DFT results

Crystal  Symmetry  Case  Method  Result  experiment
α-B  R-3m  +0.8% biaxial strain in the (11-20) plane  DFT-HSE06  lattice constant a 4.904 Å; lattice constant c 12.60 Å; density 2.476 g/cm³; mean distance to the nearest neighbour 1.723 Å; shortest distance from B to its first shell of neighbours 1.676 Å; longest distance from B to its first shell of neighbours 2.019 Å  unstrained B (phase not stated): density = 2.34 g/cm³ (at STP); unstrained B (α-rhombohedral, R-3m): a = 4.908, c = 12.567 Å (hexagonal axes)
N-niobia  -  -  DFT-PBEsol  lattice constant a 28.67 Å; lattice constant b 3.798 Å; lattice constant c 17.65 Å; density 4.490 g/cm³; mean distance to the nearest neighbour 1.860 Å; β of the conventional cell 125.1 °  Nb2O5 (phase not stated): density = 4.47 g/cm³ (given as specific gravity)